First-principles data

Q: What does DFT-PBE give for hexagonal CsCuCl$_3$ [P6$_3$/mmc, #194] (at 1 gigapascals)?
A: The density of states within about 0.2 eV of the Fermi energy is 0.765 states/eV per atom, the spin polarization near E$_F$ is -96.99 % and the max. atomic spin moment m$_s$ is 0.529 Bohr magnetons.
As measured, CsCuCl3 (hexagonal, P6122) at ambient pressure has an ordered moment of 0.58 μB (for Cu, 4.2 K).